Crystal; Space group; Case; Functional; Remark; Result
Mo substituting for Ni in amorphous Ni55W45; -; mean over sites; r²SCAN; a learned potential made the glass; "Bader charge of Mo 0.31 e; Bader volume of Mo 13.8 Å³; magnetic moment of Mo 0.0 μB; distance from Mo to its nearest atom 2.43 Å"
electron-impact ion-pair formation from gas-phase CHF2CF2CH2F giving CHF2CFCH2F⁺ and F⁻; -; parent molecule: 1,1,2,2,3-pentafluoropropane; CCSD(T)//ωB97X-D3(BJ); not checked against measurements; thermochemical threshold energy at 0 K 10.48 eV
Ti at the Σ = 9 (221)[1-10] symmetric tilt grain boundary in fcc Rh; -; substituting for Rh, 4.62 solute atoms per nm²; LAK + Landauer transport; "the same calculation in r2SCAN missed its lab check on pure metals' clean boundaries; may not be converged"; "specific resistance added to the clean boundary's 0.233 fΩ m²; specific resistance 0.630 fΩ m²; mean electron reflection probability 58.9 %; Landauer conductance per area 0.9355 ×10¹⁵ S/m²"
a-Si:H (10% H, H12Si108 cell); -; one H2O molecule, at one cell's bottleneck, in a ring of 16 Si atoms, centred 1.42 Å from the nearest atom of the undisturbed glass, closest contact H to H 1.39 Å; transition-state theory on r²SCAN+rVV10; "not checked against measurements; a learned potential made the glass; may hold only below about 10^4 Pa; for the intact gas, which may also react with the glass; one of the path's saddles is unconfirmed, so the barrier may be too low; uncertain by an order of magnitude or more; a real film may be far more permeable"; log10 of the permeability in mol/(m s Pa) (that cell's, dilute gas, 25 °C) -33.0
amorphous InGaZnO4 cooled from the melt at 270 K/ps; -; "In atom (neighbours O at 2.03, 2.13, 2.14, 2.14 and 2.59 Å; nearest metal In at 3.15 Å; 5.29 Å from the defect) at an O vacancy holding one H (charge 0; as H on metal; the missing O was bonded to 2 In, 1 Ga and 1 Zn; nearest metals Ga at 1.8 Å, Zn at 1.8 Å, In at 2.3 Å, In at 3.5 Å and In at 3.6 Å)"; r²SCAN; "a learned potential made the glass; this form is never the stable one in HSE06"; "net s spin on the atom (in its PAW sphere) 0.010 electrons; net p spin on the atom (in its PAW sphere) 0.013 electrons; net d spin on the atom (in its PAW sphere) 0.008 electrons"
amorphous Ga2O3; -; "O atom (bonded to 3 Ga; 3.10 Å from the defect) at an O vacancy holding two H (charge +2; as one H on metal and a hydroxyl; the missing O was bonded to 4 Ga; nearest metals Ga at 1.8 Å, Ga at 2.1 Å, Ga at 2.2 Å, Ga at 2.4 Å and Ga at 3.3 Å)"; LAK on r²SCAN geometries; "such values missed their lab check; a learned potential made the glass"; quadrupole coupling C_Q of ¹⁷O 5.36 MHz
surface reaction Mo(NH3)Br3(ads) → Mo(HBr)(NH2)Br2(ads) on Mo/N-terminated β-Mo2N(001); -; -; harmonic transition-state theory on r²SCAN+rVV10//rev-vdW-DF2; "the same calculation in rev-vdW-DF2 missed its lab check on barriers; may include the slab's own magnetism; the barrier may be far too high, as the path may not begin at the reactant's lowest pose; only an estimate, as no saddle converged"; "log10 of the forward rate constant in s⁻¹ (200 °C) -4.0; log10 of the forward rate constant in s⁻¹ (300 °C) -0.8; log10 of the forward rate constant in s⁻¹ (400 °C) 1.4"
borophosphosilicate glass (BPSG) with 3 B and 2 P atoms per 14 Si atoms (Si28B6P4O75 cell); -; reaction B-O + HF → B-F + H-O of one molecule with one B-O bond, at one 1.35 Å bond picked as typical, with the attacked B bonded to 3 O, and the leaving O to 1 B and 1 Si at an angle of 142° to the bond; transition-state theory on r²SCAN+rVV10; "not checked against measurements; the glass is a bond-switching model; may be several orders of magnitude too high; the highest of 2 saddles; no tunnelling or back reaction"; "log10 of the rate constant in s⁻¹ (once the molecule is beside the bond, 25 °C) -7.1; log10 of the rate per bond in s⁻¹ (in equilibrium with the gas at 1 bar, 25 °C) -7.2"
pair of neutral Zn and Te atoms in vacuum; -; lowest electronic state found, classical scattering by the repulsive part of the potential, by centre-of-mass energy; scalar-relativistic r²SCAN; not checked against measurements; "momentum-transfer cross section (at 100 eV) 4.40 Å²; momentum-transfer cross section (at 300 eV) 2.85 Å²; momentum-transfer cross section (at 1000 eV) 1.60 Å²; momentum-transfer cross section (at 3000 eV) 0.841 Å²"
titanium(IV) carbide; Fm-3m, no. 225; Co_i center; RPBE on r²SCAN geometries; not checked against measurements; solution energy (against bulk Co) 5.42 eV
hexagonal germanium(IV) oxide; -; nearest-neighbor H_i–V_O pair, charge +1, atom: O with 1 H at 1.01 Å and 2 Ge at 1.87 to 1.95 Å, 1.0 Å from the defect; r²SCAN; the vacancy's electrons may be shared out unevenly; "Bader charge of O (ground state) -1.29 e; change in the Bader charge of O (from the perfect crystal) -0.03 e"
initially bare Cu(110), after adsorbing 8.4 F per nm²; -; reaction 1/2 F2(g) → F(surface), 0.72 nm² cell; rev-vdW-DF2//r²SCAN+rVV10; r2SCAN+rVV10 missed its lab check; "mean reaction energy (from zero up to this coverage) -2.91 eV; mean reaction energy (from 5.6 per nm² up to this coverage) -2.55 eV"
amorphous In-Ga-Zn-O (In:Ga:Zn = 2:1:2); -; "O atom (bonded to 2 In and 1 Zn; 3.93 Å from the defect) at an O vacancy (charge 0; the missing O was bonded to 2 In and 2 Zn; nearest metals In at 2.0 Å, In at 2.2 Å, Zn at 2.6 Å, Zn at 3.1 Å and In at 3.7 Å)"; r²SCAN; "not checked against measurements; a learned potential made the glass; it may ionize in a larger cell; with the core hole its sign may differ"; "initial-state O 1s binding-energy shift (relative to its element's mean in the defect-free film) -0.51 eV; initial-state O 1s binding-energy shift (relative to the same atom without the defect) 0.03 eV"
gas-phase reaction C2H4 → CH2CH + H; -; -; CCSD(T)//PBE0-D3(BJ); -; reaction enthalpy at 298 K 461.3 kJ/mol
a-Si3N4 with 4.3 NH2/nm² and 4.3 NH/nm²; -; "surface Si atom (bonded to 3 N, and to O of the adsorbate; 2.4 Å below the adsorbate-free surface's top heavy atom) beside reacted CO2 (turned into CH2NO2 (with NH2 from the slab, on Si)), coverage 0.86 per nm²"; r²SCAN ΔSCF on r²SCAN+rVV10 geometries; "its lab check passed, but had no case like this; one small patch, and a learned potential made the glass; the surface is metastable, as it has a lower form; other products may be lower"; "core-level Si 2p3/2 binding energy (from the vacuum level of the adsorbate-free surface, calibrated to one measured line) 105.59 eV; core-level Si 2p3/2 binding-energy shift (relative to the substrate's own line) 0.35 eV; initial-state part of the Si 2p3/2 shift (relative to the substrate's own line) 0.12 eV; final-state (screening) part of the Si 2p3/2 shift (relative to the substrate's own line) 0.23 eV"
head-to-tail 90° (101) domain wall in tetragonal PbTiO3 containing a substitutional Mn_Ti defect; -; charge 0, defect at (0.5, 0.5, 0.5) of the non-polar parent's cell, one defect per 89 Å² of wall; r²SCAN+rVV10; -; "shortest bond of Mn (at its best place at the wall) 1.80 Å; Bader charge of Mn (at its best place at the wall) 1.99 e; magnetic moment of Mn (at its best place at the wall) 2.64 μB; shortest bond of Mn (in its preferred domain) 1.77 Å; Bader charge of Mn (in its preferred domain) 1.98 e; magnetic moment of Mn (in its preferred domain) 2.62 μB"